{"formula": "reaction RhO(cod)* → Rh(cod)* + O* on Rh(111)", "case": "cod: 1,5-cyclooctadiene", "xc": "RPBE//rev-vdW-DF2", "forward barrier Ea,fwd, referenced to the adsorbed reactant [eV]": 0.04}
{"formula": "the gas-phase reaction Zr(N(CH3)2)3Cp → Zr(CH3NCH2)(N(CH3)2)Cp + HN(CH3)2", "xc": "r2SCAN-D4//PBE0-D3(BJ)", "remark": "not checked against measurements", "298 K enthalpy of reaction [kJ mol⁻¹]": 204.9}
{"formula": "P21/c HfO₂ with 18.8% of the cations replaced by Sc, charge-balanced by O vacancies at 4.69% site concentration", "case": "fully relaxed, single Hf₂₆Sc₆O₆₁ SQS", "xc": "HSE06 on r2SCAN+rVV10 geometries", "remark": "not checked against measurements; the polar phase is strongly distorted; a more distorted form of the stress-free polar phase is lower", "energy relative to the polar orthorhombic Pca2_1 phase [meV per formula unit]": -71.4}
{"formula": "clean Cu(111)", "case": "HfCl4 adsorbed on a full inhibitor layer of CF3COOH (bound by CF3COOH → C2O2F3* + ½ H2; 6.1 per nm²), less one molecule per cell,, in-plane cell area 1.48 nm², pressure of the gas 10 Pa", "xc": "transition-state theory on rev-vdW-DF2//r2SCAN+rVV10", "remark": "not checked against measurements; it binds more strongly between the inhibitors; rates may be too high at low temperature; with estimated vibrations", "log10 θ_mol,eq (fractional, non-reactive) at 250 °C": -8.8}
{"formula": "atomic Cl adsorbed on bare NiSi(010), in the setting Pnma, whose b is the shortest axis", "case": "coverage of 0.89 nm⁻²", "xc": "r2SCAN+rVV10", "remark": "not checked against measurements; the thin slab distorts; the surface is metastable, as it has a lower form", "adsorption energy E_ads (negative = exothermic) [eV]": -3.91, "adsorption energy relative to ½ Cl₂ [eV]": -2.60}
{"formula": "clean MgO(100) surface", "case": "top Mg atom (originally bonded to 5 O) carrying 2 tfac (the surface has 2 H on its O atoms; tfac = trifluoroacetylacetonate), periodic surface cell, 1.41 nm² in area", "xc": "r2SCAN+rVV10", "remark": "a state may be metastable; crowded by its periodic images", "Bader net atomic charge (NAC) of Mg [e]": 1.76, "total net charge on the ligands (Bader) [e]": -1.89, "outward movement of the Mg atom [angstrom]": 1.12, "shortest Mg-surface bond distance, d_min [angstrom]": 2.01, "number of bonds anchoring the magnesium atom to the surface that remain": 2}
{"formula": "transition state in the aqueous cleavage of the Sc-O bond of Sc(OH)F(H2O)-OSc(OH)2(H2O) (a cluster model of Sc2O3) by water", "case": "3 further explicit waters, in pure water, hydrolysis; at this point: Sc-O breaks", "xc": "B3LYP-D4/C-PCM", "Sc–O distance to the leaving group [angstrom]": 3.140, "modulus of the imaginary frequency ωi [cm⁻¹]": 98}
{"formula": "wet-chemical scission of the gallium silicate model compound Ga(OH)₂(H₂O)–OSi(OH)₃ at its Ga–O linkage by HF combined with H₃O⁺ in aqueous medium", "case": "extra explicit H2O: 3, etchant: 1 mol/L, preassociated, pathway: metal binds incoming ligand first", "xc": "LC-ωPBE-D3(BJ)/SMD//B3LYP-D4", "remark": "this method missed its lab check; includes the metal's uptake of water; the metal may hold too few waters; forms with a further bridge, which can be much lower, were left out", "product-complex free energy at 25 °C, referenced to the free reactants [kJ mol⁻¹]": -28.6}
{"formula": "a-HfO₂ (6.7 OH/nm²)", "case": "trichloro(cyclopentadienyl)hafnium adsorbed on a full inhibitor layer of (dimethylamino)trimethylsilane (bound by SiMe3(NMe2) + H* → SiC3H9* + C2H7N; 2.5 per nm²), 1.19 nm² of surface per supercell", "xc": "transition-state theory on HSE06-D3(BJ)//r2SCAN+rVV10", "remark": "not checked against measurements; one patch of a glass that a learned potential made; with estimated vibrations", "Arrhenius Ea for molecular desorption at 250 °C [eV]": 0.82, "log10 of the first-order rate constant for molecular desorption in s⁻¹ at 150 °C": 7.9, "log10 of the first-order rate constant for molecular desorption in s⁻¹ at 250 °C": 9.8, "log10 of the first-order rate constant for molecular desorption in s⁻¹ at 350 °C": 11.1}
{"formula": "CsCl-type OsAl", "xc": "DFT (PBEsol)", "remark": "not checked against measurements", "squared intraband plasma frequency in energy units, ħ²ω_p² [eV²]": 73.5}
{"formula": "gaseous RuF2(CO)", "case": "name: carbonyldifluororuthenium", "xc": "ωB97M-V//ωB97X-D3(BJ)", "2S+1 (ground state)": 3}
{"formula": "monoclinic tungsten oxide WO₃", "sg": "P2₁/c, #14", "case": "Fᵢ", "xc": "DD-RSH-CAM", "remark": "a lower state may be missing; a charge may not be stable; this method missed its lab check", "transition level ε(+/2+) measured from the VBM [eV]": 2.29, "transition level ε(+/2+) measured down from the CBM [eV]": 1.58}
{"formula": "CH₃CH₂C adsorbed on Si-terminated PtSi(011) (axes b < a < c)", "xc": "rev-vdW-DF2", "remark": "this method missed its lab check; the surface itself rearranges", "formation energy (reference species: CH₄(g), H₂(g)) [eV]": 3.00}
{"formula": "Al(CH₃)F adsorbed on the Al-terminated Al₃Ta(110) surface", "xc": "r2SCAN+rVV10//rev-vdW-DF2", "remark": "the same calculation in rev-vdW-DF2 missed its lab check", "ΔE_form (ref. Al(s), CH₄(g), HF(g), H₂(g)) [eV]": -1.83}
{"formula": "H-covered GaN(000-1)", "case": "reaction Mg(C5H5)2(g) + H* → MgC5H5* + C5H6(g) (exchange with a surface group; the molecule's C atom bonds to the surface group's H atom, and the rest of the molecule stays on the surface) at a surface N atom, H on three top atoms in four, 1.05 nm² cell", "xc": "HSE06-D3(BJ)//r2SCAN+rVV10", "remark": "not checked against measurements; includes a rearrangement after desorption", "desorption energy E_des (gaseous product) [eV]": -0.28}
{"formula": "reaction Ir(C2H4)(Cp)* → Ir(Cp)* + C2H4* on Si-terminated IrSi(011) (axes b < a < c)", "xc": "rev-vdW-DF2", "remark": "this method puts whole depositions too far uphill", "reaction energy E_rxn, non-interacting separate adsorbates [eV]": -0.88}